Calculated properties

| Formula | System | Functional | Remark | Result |
|---|---|---|---|---|
| clean Ru(0001) | reaction Ru(tmm)(CO)3 → Ru(tmm)(CO)3* (between the inhibitors; Ru(tmm)(CO)3 = tricarbonyl(trimethylenemethane)ruthenium) at a full inhibitor layer of (dimethylamino)dimethyl(octyl)silane (bound by SiMe2(nOct)(NMe2) → SiC12H28N* + ½ H2; 1.9 per nm²), less one molecule per cell,, A = 1.57 nm² per cell | optB88-vdW//r²SCAN+rVV10 | not checked against measurements; the reference layer relaxed to a lower form; the top may be a constrained point on the way into the layer | TS energy relative to separated reactants -0.02 eV; reaction barrier from the adsorbed state 0.56 eV |
| w-CoO(0001) with a bridging OH density of 5.7 × 10¹⁴ cm⁻² (Co native oxide model) | tricarbonyl(trimethylenemethane)ruthenium adsorbed on a full inhibitor layer of 3-hexyne (bound by hexyne + H* → C6H11*; 2.8 per nm²), surface cell area 1.40 nm², p = 10 Pa | transition-state theory on rev-vdW-DF2//r²SCAN+rVV10 | not checked against measurements; this method nearly closes the oxide's gap; with estimated vibrations | log₁₀ of the equilibrium fractional surface coverage of the undissociated molecule at 250 °C, reactions excluded -11.4 |